DFT results

1. α-cristobalite SiO2(101) with 4.9 single silanols per nm², reaction O-Sb(OEt)2* + Se(SiMe3)2 → O-Sb(OEt)(Se(SiMe3))* + SiMe3(OEt) (ligand swap with a co-reactant; following O-H* + Sb(OEt)3 → O-Sb(OEt)2* + EtOH; the grafted Sb is bonded to one O of the surface), 1.63 nm² cell: r2SCAN+rVV10 (remark: not checked against measurements) activation barrier relative to the adsorbed state 0.93 eV, transition state energy with respect to the isolated reactants 0.17 eV, barrier for the back reaction of the adsorbed products 0.76 eV
2. fluorinated w-ZnO(10-10), 11.9 F nm⁻², surface F atom (bonded to Zn, and to Mo of the adsorbate; 0.1 Å below the adsorbate-free surface's top heavy atom) beside intact adsorbed MoO2Cl2, surface coverage 0.75 nm⁻²: r2SCAN+rVV10 (remark: the surface is metastable, as it has a lower form; partly dissociated, with a bond stretched by over 18%; at best metastable, as a reacted form is lower; a bond of the surface opens) bonded F–Zn distance 1.89 Å, substrate–adsorbate bond distance d(F–Mo) 2.11 Å
3. protonolysis reaction SiCl(CH₃)₃(g) + HBr(g) → SiBrCl(CH₃)₂(g) + CH₄(g): transition-state theory with Eckart tunneling on ωB97M-V//ωB97X-D3(BJ) (remark: this method missed its lab check on rates) base-10 logarithm of the high-pressure-limit probability of reaction per collision at 100 °C -24.4, base-10 logarithm of the high-pressure-limit probability of reaction per collision at 200 °C -20.1, base-10 logarithm of the high-pressure-limit probability of reaction per collision at 300 °C -17.3, base-10 logarithm of the high-pressure-limit probability of reaction per collision at 400 °C -15.4
4. wurtzite AlN in P63mc, Si on Al's site next to Zr on Al's site, charge +1, spin 1/2, about C1 symmetry, nucleus: Si with 4 N at 1.73 to 1.79 Å, part of the defect, 3.25 Å from the atom with the most spin: DD-PBE0 on HSE06 geometries (remark: the isotropic part lacks core polarization) Fermi-contact hyperfine coupling a for silicon-29 -34.7 MHz, ²⁹Si dipolar hyperfine coupling T (A∥ = a_iso + 2T) -1.90 MHz
5. half-monolayer (2×1) phase of O in triply coordinated sites on Mo(110), intact adsorbed MoOCl4, surface coverage 0.89 nm⁻²: r2SCAN on r2SCAN+rVV10 geometries (remark: partly dissociated, with a bond stretched by over 18%; at best metastable, as a reacted form is lower) Φ_(surface+adsorbate) 5.94 eV
6. hydrogen diffusion in bulk face-centered cubic gold: r2SCAN (remark: this method missed its lab check) activation energy for interstitial H migration 0.17 eV
7. a-In-Zn-O (cation ratio In:Zn = 1:5), O atom (bonded to 4 Zn at 1.97 to 2.15 Å), undefected host, quenched structure no. 3: LAK on r2SCAN geometries (remark: such values missed their lab check; a learned potential made the glass) C_Q (e²qQ/h) of ¹⁷O -3.09 MHz
8. α-Al2O3 in R-3c, Rh on Al's site, charge +1, spin 1/2, about C1 symmetry, nucleus: Rh with 6 O at 1.94 to 1.98 Å, part of the defect and with the most spin: HSE06 Voronoi atomic spin population ρ 0.729 electrons, spin-up minus spin-down s occupation in the atom's PAW sphere 0.003 electrons, local p-channel spin population (PAW-sphere projection) 0.004 electrons, integrated d spin density inside the atomic PAW sphere 0.715 electrons